Simulation summary

formula, system, method, result
second intermediate in the aqueous cleavage of the Si-N bond of Si(OSiH3)(NH2)2-NHSiH3 (a cluster model of silicon oxynitride) by H2PO4⁻, "3 further explicit waters, etchant at 1 mol/L, associative path; at this point: adduct", ωB97M-V/SMD//B3LYP-D4, Si-N Wiberg bond order (bond to the leaving group) 0.44; q_IAO(central Si) 1.78 e; IAO-derived partial atomic charge on the N being displaced -0.95 e
first intermediate along the pathway for F⁻-induced breaking of the Si-N bond of the SiNₓ model cluster Si(NH2)3-NH2 in water, "4 further explicit waters, etchant at 1 mol/L, associative path; at this point: adduct", ωB97M-V/SMD//B3LYP-D4, Si-N Wiberg bond order (bond to the leaving group) 0.70; q_IAO(central Si) 1.75 e; IAO-derived partial atomic charge on the N being displaced -1.00 e; bond order (Wiberg) of the new Si–F linkage 0.42